{"compound": "triclinic tungsten oxytetrachloride", "space_group": "P1̄", "measured": "WOCl4 (I4): formation enthalpy = -671 kJ/mol (298 K)", "method": "r²SCAN+D3(BJ)-ATM", "formation energy [eV per atom]": -1.39}
{"compound": "orthorhombic TaNb₂Au₆Ga₃", "space_group": "Cmmm", "method": "TM", "remark": "doubtful: it includes the strain energy of another functional's geometry", "formation energy [eV per atom]": -0.12}
{"compound": "monoclinic Rb₂YBiTe₄", "space_group": "P2/m", "method": "AM05", "formation energy [eV per atom]": -0.98}
{"compound": "rhombohedral Mg₃CdSe₂Te₂", "space_group": "R3m", "method": "DFT (r2SCAN)", "formation energy [eV per atom]": -1.08}
{"compound": "tetragonal NbMoRhAl", "space_group": "P4mm", "method": "PET-MAD-S 1.6 (machine-learned potential)", "formation energy [eV per atom]": -0.42}
{"compound": "PdAuAgSn", "space_group": "I-4m2", "method": "PET-OMat-S (machine-learned potential)", "remark": "doubtful: it relaxed to a cell whose proportions differ from the given one's by over 8%", "formation energy [eV per atom]": -0.22}
{"compound": "orthorhombic MoNi₃", "space_group": "Pmmn", "method": "optPBE-vdW", "formation energy [eV per atom]": -0.10}
{"compound": "orthorhombic RbKPdBr₄", "space_group": "Pmmm", "method": "DFT (LDA)", "formation energy [eV per atom]": -1.42}
{"compound": "trigonal Hg₄STe₃", "space_group": "P3m1", "method": "PET-MAD-S 1.6 (machine-learned potential)", "formation energy [eV per atom]": -0.18}
{"compound": "tetragonal YLuO₂H₂", "space_group": "P4̄m2", "method": "DFT (LDA)", "formation energy [eV per atom]": -2.57}
{"compound": "cubic V₆RhCo", "space_group": "Pm3̄", "method": "DFT-PBEsol", "formation energy [eV per atom]": -0.27}
{"compound": "monoclinic HfTaW₄C₄", "space_group": "P2/m", "method": "DFT (r2SCAN)", "formation energy [eV per atom]": -0.36}